Calculated properties

We ran rVV10 on trigonal indium tin telluride InSnTe3 (P-31m) and found that its elastic stiffness c33 is 29.15 GPa, its elastic stiffness c44 is 4.59 GPa, its highest Gamma-point phonon wavenumber of the calculated cell is 186.5 1/cm and its νH is 0.329.
When tetragonal TiCr5Ga2 intermetallic (P-4m2) is calculated with PBEsol, the elastic stiffness c33 is 347.6 GPa, the elastic stiffness c44 is 73.89 GPa, the νH is 0.309, the longitudinal wave speed cL in a polycrystal is 6.662 km s⁻¹, the vt (polycrystal) is 3.501 km s⁻¹ and the θD from elastic constants is 506.0 K.
We ran PBEsol on AgBiW2O8 (I-4) and found that its elastic stiffness c33 is 117.0 GPa, its elastic stiffness c44 is 16.77 GPa, its νH is 0.384, its longitudinal wave speed cL in a polycrystal is 3.727 km s⁻¹, its vt (polycrystal) is 1.620 km s⁻¹ and its θD from elastic constants is 230.2 K.
When HfTa2N (P4/nmm) is calculated with PBEsol, the elastic stiffness c33 is 360.5 GPa, the elastic stiffness c44 is 86.97 GPa, the νH is 0.340, the longitudinal wave speed cL in a polycrystal is 4.657 km s⁻¹, the vt (polycrystal) is 2.294 km s⁻¹ and the θD from elastic constants is 312.1 K.